{"compound": "fluorine incorporated in place of oxygen in an amorphous oxide of In, Ga and Zn in the atomic ratio 2:1:2", "system": "O site, pre-defect bonds 1.82/1.85 Å to Ga and 1.98 Å to Zn, EF = EC, vs. ½F2 and ½O2", "method": "DFT-r2SCAN", "remark": "a learned potential made the glass; not checked against measurements; one site in one model", "energy of formation for charge state +1 [eV]": -1.01}
{"compound": "chlorine substituting for oxygen in amorphous InGaZnO4 generated with a cooling rate of 270 K/ps", "system": "O site with d(O–Ga) = 1.84 Å, d(O–Zn) = 2.05, 2.18 Å and d(O–In) = 2.14 Å in the defect-free cell, εF at CBM, μ = ½E(Cl2) and ½E(O2)", "method": "DFT-r2SCAN", "remark": "a learned potential made the glass; not checked against measurements; one site in one model", "energy of formation for charge state +1 [eV]": 2.31}
{"compound": "Si-terminated IrSi(011) slab (axes b < a < c) carrying adsorbed Ir(PF3)2", "method": "rev-vdW-DF2", "remark": "this method missed its lab check", "formation energy taking Ir(s), HF(g), PH3(g) and H2(g) as the reference states [eV]": -5.64}
{"compound": "BOC(CH3)(CHC(CH3)(O)) adsorbed on the Co (0001) facet", "method": "r2SCAN+rVV10//rev-vdW-DF2", "remark": "the same calculation in rev-vdW-DF2 missed its lab check; some starts fell apart, so it may be short-lived", "E_f (vs. BH3(g), H2O(g), CH4(g), H2(g)) [eV]": 3.50}